Si, O_i center, using elemental reference phases for the atomic chemical potentials by rev-vdW-DF2 with HSE06 band edges (remark: a lower state may be missing; not checked against measurements) → formation energy (EF = Eg/2) -2.59 eV, ground-state defect charge for EF − EV = Eg/2 0.00 e
amorphous In-Zn oxide (In:Zn = 1:3), O atom (of a hydroxyl; neighbours Zn at 1.98 Å (which has 4 O), In at 2.28 Å (5 O); H at 0.987 Å; 0.99 Å from the defect) at interstitial H (charge +1; as a hydroxyl; nearest metals Zn at 2.3 Å, In at 2.7 Å, Zn at 2.7 Å, Zn at 2.8 Å and In at 2.8 Å), 1 eV broadening, energy scale calibrated to ZnO's measured peak by LAK with a full core hole on r2SCAN geometries (remark: such values missed their lab check; a learned potential made the glass) → O K-edge onset energy (σ = 0.25 Mb) 532.92 eV, spectral centroid Ec of the oxygen K-edge absorption in the range 528 to 548 eV 539.16 eV, X-ray absorption peak energy Ep (O K edge, 1st of 2 peaks) 534.4 eV, hν at the 2nd of 2 O K-edge absorption maxima 537.9 eV
SiHMe3 adsorbed on bare TiN(100), coverage 0.86 per nm², intact by r2SCAN+rVV10 → net Bader charge of the adsorbate -0.04 e, ΔΦ -0.45 eV
the reaction SiCl2CH3* → CH3* + SiCl2* on Co/Si-terminated CoSi(100) by harmonic transition-state theory on r2SCAN+rVV10//rev-vdW-DF2 (remark: the same calculation in rev-vdW-DF2 missed its lab check on barriers; the slab's lower magnetic state isn't used) → log10 of the forward rate constant in s⁻¹ at 200 °C 3.4, log10 of the forward rate constant in s⁻¹ at 300 °C 5.0, log10 of the forward rate constant in s⁻¹ at 400 °C 6.1, log10(k_rev/s⁻¹) at 300 °C, per site at unit coverages 7.1
perovskite-phase BaTiO3 with Hf occupying 2 of the Ti sites in 8 formula units, one quasi-random cell, stress-free, space group Cm, pseudocubic axes a ≤ b ≤ c, single domain at 0 K and fixed strain by r2SCAN+rVV10 with PBEsol's Born charges and ε∞ (remark: this method missed its lab check; the cell is polar, so this may be a frozen ferroelectric's response) → lowest principal static dielectric constant 23.9, intermediate principal static dielectric constant 43.6, largest principal component of the total (electronic + ionic) static dielectric tensor 47.6
gaseous B(CO)⁻, anion of: carbonylboron by ωB97M-V//ωB97X-D3(BJ) → multiplicity of the most stable spin state 3
clean m-HfO2(-111), surface O atom (bonded to H and 2 Hf; 0.1 Å above the adsorbate-free surface's top heavy atom) beside reacted H2O2 (split into HO2 (on Hf) and H (on O)), coverage = 0.76/nm2 by PBEsol ΔSCF on r2SCAN+rVV10 geometries (remark: its lab check passed, but had no case like this; other products may be lower) → oxygen 1s ionisation energy referred to the adsorbate-free surface's vacuum level after calibration against a single measured line 537.21 eV, O 1s binding energy shift relative to the substrate peak 1.56 eV
CHC adsorbed on the Pt(111) surface by RPBE//rev-vdW-DF2 (remark: the same calculation in rev-vdW-DF2 missed its lab check) → ΔE_form (ref. CH4(g) and H2(g)) 3.72 eV